Relaxed structures from a DFT study of these cases:
- the reaction Ag* + Cl* + HBr(g) → AgBr* + HCl(g) at a top Ag atom (originally bonded to 4 Cl) on AgCl(100)
- the reaction AgBr* → Ag vacancy + AgBr(g) at a top Ag atom (originally bonded to 4 Cl) on AgCl(100)
- the reaction Ag* + Cl* → Ag vacancy + AgCl(g) at a top Ag atom (originally bonded to 4 Cl) on AgCl(100)
- the reaction Ag* + Cl* + HBr(g) → Ag vacancy + AgBr(g) + HCl(g) at a top Ag atom (originally bonded to 4 Cl) on AgCl(100)
- the etch reaction AgCl(s) + HBr(g) → AgBr(g) + HCl(g) of bulk AgCl (Fm-3m)
- a top Ag atom (originally bonded to 4 Cl) carrying 1 Br (the surface has 1 Cl fewer) on AgCl(100)

They can include metastable forms and reference structures, such as a clean host or a free molecule. Learned potentials proposed many of the starting structures, and made any amorphous part.

A slab (Ag48BrCl47), relaxed in r2SCAN+rVV10 with the first 24 atoms held:
96
Lattice="14.0213 0 0 5.3928 12.9428 0 0 0 27.5" pbc="T T F"
Cl 13.381 0.359 6.003
Cl 8.549 1.81 6.003
Cl 2.591 2.523 6
Cl 11.781 3.973 6.004
Cl 5.829 4.673 6.002
Cl 15.015 6.129 6.002
Cl 9.067 6.83 6.003
Cl 4.235 8.28 6.004
Cl 12.298 8.995 6
Cl 7.466 10.445 6.003
Cl 15.536 11.145 6.001
Cl 10.701 12.6 6.002
Ag 2.151 0.053 6.426
Ag 11.001 1.276 6.421
Ag 5.385 2.205 6.422
Ag 14.23 3.431 6.425
Ag 8.618 4.361 6.425
Ag 3.445 5.585 6.424
Ag 11.858 6.525 6.427
Ag 6.687 7.746 6.421
Ag 15.091 8.678 6.423
Ag 9.914 9.901 6.424
Ag 18.325 10.831 6.424
Ag 13.153 12.059 6.423
Ag 8.627 1.057 8.671
Ag 3.261 2.15 8.66
Ag 11.85 3.206 8.669
Ag 6.499 4.302 8.663
Ag 15.097 5.364 8.656
Ag 9.734 6.457 8.659
Ag 4.313 7.52 8.664
Ag 12.973 8.621 8.658
Ag 7.552 9.679 8.663
Ag 16.207 10.776 8.669
Ag 10.787 11.832 8.655
Ag 5.425 12.938 8.663
Cl 11.294 0.506 9.008
Cl 5.973 1.631 9.01
Cl 14.527 2.666 9.005
Cl 9.202 3.79 9.024
Cl 3.748 4.818 9.009
Cl 12.442 5.942 9.008
Cl 6.982 6.977 9.005
Cl 15.681 8.105 9.006
Cl 10.22 9.131 9.007
Cl 4.897 10.264 9.007
Cl 13.458 11.298 9.007
Cl 8.135 12.42 9.006
Cl 0.032 0.038 11.47
Cl 8.594 1.069 11.488
Cl 3.254 2.19 11.474
Cl 11.826 3.223 11.481
Cl 6.493 4.337 11.477
Cl 15.062 5.39 11.46
Cl 9.728 6.503 11.47
Cl 4.278 7.541 11.469
Cl 12.961 8.661 11.464
Cl 7.518 9.697 11.467
Cl 16.203 10.813 11.482
Cl 10.749 11.854 11.461
Ag 11.307 0.547 11.818
Ag 5.932 1.643 11.827
Ag 14.539 2.716 11.824
Ag 3.744 4.87 11.821
Ag 12.4 5.963 11.82
Ag 6.98 7.018 11.812
Ag 15.637 8.121 11.823
Ag 10.216 9.182 11.829
Ag 4.86 10.28 11.814
Ag 13.452 11.333 11.82
Ag 8.091 12.429 11.819
Ag 9.169 3.806 11.871
Ag 9.174 0.387 14.039
Ag 3.61 1.429 14.041
Ag 15.606 4.753 14.033
Ag 10.106 5.788 14.042
Ag 4.855 6.924 14.044
Ag 13.34 7.896 14.037
Ag 11.295 11.212 14.037
Ag 5.766 12.2 14.045
Ag 12.44 2.61 14.053
Ag 6.797 3.569 14.051
Ag 8.073 9.107 14.065
Ag 16.54 10.031 14.063
Cl 11.99 0.126 14.472
Cl 6.039 0.82 14.476
Cl 1.2 2.275 14.497
Cl 4.405 4.45 14.482
Cl 12.566 5.183 14.472
Cl 7.66 6.643 14.469
Cl 15.784 7.309 14.475
Cl 10.913 8.731 14.478
Cl 4.968 9.491 14.472
Cl 14.123 10.865 14.484
Cl 8.213 11.643 14.483
Br 9.313 3.022 14.645
